First-principles data

## olivine-type Mg2SnS4, self-trapped electron polaron
r2SCAN meta-GGA results
trapping energy: 0.33 eV
level below conduction band: 1.14 eV
distortion energy: 0.81 eV
hopping barrier: 0.24 eV

## ScVO2(SeO3)2 in P21/c, self-trapped hole
r2SCAN meta-GGA results
trapping energy: 0.47 eV
level above valence band: 1.32 eV
distortion energy: 0.85 eV
hopping barrier: 0.18 eV

## ordered In0.875Al0.125P in F-43m, self-trapped electron polaron
r2SCAN+rVV10 results
remark: no self-trapped carrier was found
trapping energy: 0.00 eV

## In1 La1 S3 in Pnma, self-trapped hole polaron
r2SCAN meta-GGA results
trapping energy: 0.14 eV
level above valence band: 0.61 eV
distortion energy: 0.47 eV

## 2H-SnS2 in P-3m1, self-trapped electron
r2SCAN+rVV10 results
remark: no self-trapped carrier was found
trapping energy: 0.00 eV

## BaGeO3 in P212121, self-trapped electron
r2SCAN meta-GGA results
trapping energy: 0.24 eV
level below conduction band: 2.56 eV
distortion energy: 2.32 eV
hopping barrier: 0.24 eV

## Al3 N4 Y1 in Cm, self-trapped hole polaron
r2SCAN meta-GGA results
trapping energy: 0.18 eV
level above valence band: 0.62 eV
distortion energy: 0.44 eV

## As1 Cs3 S4 in Pnma, self-trapped electron polaron
r2SCAN+rVV10 results
trapping energy: 0.60 eV
level below conduction band: 1.52 eV
distortion energy: 0.92 eV
hopping barrier: 0.35 eV

## Bi2Mo3O12 in P21/c, self-trapped electron
r2SCAN meta-GGA results
trapping energy: 0.56 eV
level below conduction band: 1.49 eV
distortion energy: 0.93 eV

## BaAl(BO3)F2 in P-62c, self-trapped electron
r2SCAN meta-GGA results
trapping energy: 1.10 eV
level below conduction band: 3.74 eV
distortion energy: 2.64 eV
hopping barrier: 1.07 eV

## Ga4 S7 Sn1 in Pc, self-trapped electron polaron
r2SCAN meta-GGA results
trapping energy: 0.05 eV
level below conduction band: 1.19 eV
distortion energy: 1.14 eV

## Cu1 P3 Si2 in Cc, self-trapped hole polaron
r2SCAN meta-GGA results
remark: no self-trapped carrier was found
trapping energy: 0.00 eV

## Bi1 Mg1 Sb1 Sr2 in Cmc2_1, self-trapped hole polaron
r2SCAN+rVV10 results
remark: no self-trapped carrier was found
trapping energy: 0.00 eV

## Ba1 Mg1 Te2 in Pnma, self-trapped electron polaron
r2SCAN+rVV10 results
remark: no self-trapped carrier was found
trapping energy: 0.00 eV

## Ba2 Bi2 Mg1 in Cmc2_1, self-trapped hole polaron
r2SCAN+rVV10 results
remark: no self-trapped carrier was found
trapping energy: 0.00 eV

## O4 Ta1 Tb1 in C2/c, self-trapped electron polaron
r2SCAN meta-GGA results
trapping energy: 0.62 eV
level below conduction band: 1.61 eV
distortion energy: 0.99 eV
hopping barrier: 0.17 eV

## Ag2 B1 Ga1 S4 in I-4, self-trapped electron polaron
r2SCAN meta-GGA results
remark: no self-trapped carrier was found
trapping energy: 0.00 eV

## Zn4Se3S in P-43m, self-trapped electron
r2SCAN meta-GGA results
remark: no self-trapped carrier was found
trapping energy: 0.00 eV

## NaCl-type BaS, self-trapped hole polaron
r2SCAN+rVV10 results
trapping energy: 0.05 eV
level above valence band: 0.60 eV
distortion energy: 0.55 eV

## Mo1 S2 in P6_3/mmc, self-trapped hole polaron
r2SCAN+rVV10 results
remark: The perfect crystal gains by a distortion that a defect or a carrier set off in another calculation, so it is probably unstable at 0 K, and these numbers are for the undistorted form; no self-trapped carrier was found
trapping energy: 0.00 eV

## Cu1 S5 Sb2 Sc1 in Cmc2_1, self-trapped hole polaron
r2SCAN+rVV10 results
remark: no self-trapped carrier was found
trapping energy: 0.00 eV

## ordered Mg0.5Cd0.5Se in R3m, self-trapped electron polaron
r2SCAN+rVV10 results
remark: no self-trapped carrier was found
trapping energy: 0.00 eV

## La2 O9 Si1 Ti2 in C2/m, self-trapped hole polaron
r2SCAN meta-GGA results
trapping energy: 0.75 eV
level above valence band: 2.03 eV
distortion energy: 1.28 eV
hopping barrier: 0.23 eV

## Sr3BN3 in P4/mmm, self-trapped hole
r2SCAN meta-GGA results
remark: no self-trapped carrier was found
trapping energy: 0.00 eV